Ba2ScUS6 (P2_1/c) by HSE06 → computed least direct gap 2.43 eV
Rb3HTe2O8 (C2/m) by HSE06 → computed least direct gap 4.58 eV, computed band gap with spin-orbit coupling 4.56 eV, computed least direct gap with spin-orbit coupling 4.59 eV
TlPdInF6 (C2) by HSE06 → computed least direct gap 3.51 eV, computed band gap with spin-orbit coupling 3.44 eV, computed least direct gap with spin-orbit coupling 3.47 eV
Ba6As2NBr3 (C2/m) by HSE06 → computed least direct gap 1.83 eV, computed band gap with spin-orbit coupling 1.77 eV
ZnCrO(AsO4) (Pnma) by HSE06 → computed least direct gap 3.47 eV
AgSnF6 (P-1) by HSE06 → computed least direct gap 2.97 eV, computed band gap with spin-orbit coupling 2.87 eV
KWO2F3 (Imma) by HSE06 → computed least direct gap 5.81 eV, computed band gap with spin-orbit coupling 5.66 eV, computed least direct gap with spin-orbit coupling 5.67 eV
C18H16O4S2 (P-1) by HSE06 → computed least direct gap 1.75 eV, computed band gap with spin-orbit coupling 1.63 eV